DFT results

With r²SCAN, we obtain for K$_{2}$Hg (Cmcm) a mass density of 2.84 g/cc, an energy above the lowest-energy combination of other phases of 53 meV atom⁻¹, a cohesive energy of the solid of 0.84 eV atom⁻¹ and an electronic DOS g(E$_{F}$) of 0.52 per eV per atom.
With r2SCAN+rVV10, we obtain for TmZrPtAgSn$_{2}$ (R3m) a mass density of 9.83 g/cc.
Calculations on zircon-type BiVO$_{4}$ with r2SCAN+D4 yield a mass density of 6.31 g/cc and an energy above the lowest-energy combination of other phases of 11 meV atom⁻¹. In the lab, it shows a density of 6.25 g/cm³ (dreyerite, X-ray).
With r²SCAN, we obtain for Cs$_{2}$PbGe (I4$_{1}$cd) a mass density of 5.11 g/cc, an energy above the lowest-energy combination of other phases of 44 meV atom⁻¹ and a cohesive energy of the solid of 2.33 eV atom⁻¹.
Calculations on Ti$_{3}$Mo$_{4}$C$_{7}$ (P3m1) with r²SCAN yield a mass density of 7.07 g/cc, an energy above the lowest-energy combination of other phases of 77 meV atom⁻¹, a cohesive energy of the solid of 6.91 eV atom⁻¹ and an electronic DOS g(E$_{F}$) of 0.18 per eV per atom.
With r²SCAN, we obtain for Ag$_{2}$ZnSiO$_{4}$ (I$\bar{4}$) a mass density of 6.00 g/cc, an energy above the lowest-energy combination of other phases of 14 meV atom⁻¹ and a cohesive energy of the solid of 4.51 eV atom⁻¹.
With r2SCAN+rVV10, we obtain for Ag2MgTe2 (P42/nmc) a mass density of 5.88 g/cc, an energy above the lowest-energy combination of other phases of 86 meV atom⁻¹ and a cohesive energy of the solid of 3.01 eV atom⁻¹.
With r2SCAN+rVV10, we obtain for SnSe (R-3m) a mass density of 5.71 g/cc and a cohesive energy of the solid of 3.50 eV atom⁻¹. When SnSe (Pnma) is measured, the cohesive energy is 619 kJ/mol (heats of formation). When SnSe (orthorhombic distorted rock salt, Pnma) is measured, the density is 6.18 g/cm³ (300 K).
Calculations on As$_{2}$Te$_{2}$Se (P2$_{1}$/c) with r2SCAN+D4 yield a mass density of 5.45 g/cc and an energy above the lowest-energy combination of other phases of 27 meV atom⁻¹.
Calculations on MgVO$_{3}$ (Cmcm) with r2SCAN+U yield a mass density of 2.95 g/cc and an energy above the lowest-energy combination of other phases of -1 meV atom⁻¹.
With r²SCAN, we obtain for Na$_{4}$Al$_{4}$Si$_{19}$ (I$\bar{4}$3m) a mass density of 2.21 g/cc, an energy above the lowest-energy combination of other phases of 91 meV atom⁻¹ and a cohesive energy of the solid of 3.95 eV atom⁻¹.
Calculations on HfTe$_{5}$ (P2$_{1}$/m) with vdW-DF3-opt2 yield a mass density of 6.20 g/cc, an energy above the lowest-energy combination of other phases of 33 meV atom⁻¹ and an electronic DOS g(E$_{F}$) of 0.10 per eV per atom. In the lab, HfTe5 (Cmcm) shows a density of 6.858 g/cm³ (X-ray lattice constants).
Calculations on GaS (R-3m) with r²SCAN yield a mass density of 3.75 g/cc, an energy above the lowest-energy combination of other phases of 5 meV atom⁻¹ and a cohesive energy of the solid of 3.67 eV atom⁻¹. In the lab, GaS (hexagonal (lamellar), P63/mmc) shows a density of 3.86 g/cm³.
Calculations on NaHoF$_{4}$ (C2/m) with r2SCAN0 yield a mass density of 5.67 g/cc.
Calculations on Sc$_{2}$MgIr$_{2}$Sb$_{2}$ (I$\bar{4}$2d) with r²SCAN yield a mass density of 9.27 g/cc, an energy above the lowest-energy combination of other phases of 49 meV atom⁻¹ and a cohesive energy of the solid of 5.00 eV atom⁻¹.
With r²SCAN, we obtain for CuAg$_{2}$Ge$_{2}$Si$_{3}$P$_{6}$ (I$\bar{4}$2m) a mass density of 4.47 g/cc, an energy above the lowest-energy combination of other phases of 37 meV atom⁻¹ and a cohesive energy of the solid of 3.84 eV atom⁻¹.
With r²SCAN, we obtain for YPtRh$_{2}$O$_{6}$ (Cmmm) a mass density of 8.30 g/cc, an energy above the lowest-energy combination of other phases of 16 meV atom⁻¹, a cohesive energy of the solid of 5.39 eV atom⁻¹ and an electronic DOS g(E$_{F}$) of 0.40 per eV per atom.
With r²SCAN, we obtain for Sr$_{2}$PbTi$_{4}$SnO$_{12}$ (Pmm2) a mass density of 5.58 g/cc, an energy above the lowest-energy combination of other phases of 29 meV atom⁻¹ and a cohesive energy of the solid of 6.10 eV atom⁻¹.
With r2SCAN+rVV10, we obtain for YCo$_{4}$Sn$_{2}$GeSb$_{9}$ (P1) a mass density of 7.87 g/cc and a cohesive energy of the solid of 3.76 eV atom⁻¹.
With optB86b-vdW, we obtain for Nb3WTe7Se (R3m) a mass density of 7.77 g/cc, an energy above the lowest-energy combination of other phases of 55 meV atom⁻¹ and an electronic DOS g(E$_{F}$) of 0.89 per eV per atom.
With r²SCAN, we obtain for YZr$_{2}$N$_{3}$ (P4/nmm) a mass density of 6.74 g/cc, an energy above the lowest-energy combination of other phases of 50 meV atom⁻¹, a cohesive energy of the solid of 6.89 eV atom⁻¹ and an electronic DOS g(E$_{F}$) of 0.25 per eV per atom.
With r²SCAN, we obtain for MoRe4N3 (P-6m2) a mass density of 16.54 g/cc, an energy above the lowest-energy combination of other phases of 94 meV atom⁻¹, a cohesive energy of the solid of 6.41 eV atom⁻¹ and an electronic DOS g(E$_{F}$) of 0.51 per eV per atom.
Calculations on HfZrNbTe$_{2}$ (I4mm) with r2SCAN+rVV10 yield a mass density of 8.46 g/cc, an energy above the lowest-energy combination of other phases of 49 meV atom⁻¹, a cohesive energy of the solid of 5.62 eV atom⁻¹ and an electronic DOS g(E$_{F}$) of 0.46 per eV per atom.
Calculations on cubic BaCl$_{2}$ with r2SCAN+rVV10 yield a mass density of 3.57 g/cc, an energy above the lowest-energy combination of other phases of 15 meV atom⁻¹ and a cohesive energy of the solid of 4.63 eV atom⁻¹. Experimentally, BaCl2 (Pnma) has a density of 3.87 g/cm³ and a cohesive energy of 4.42 eV per atom (heats of formation).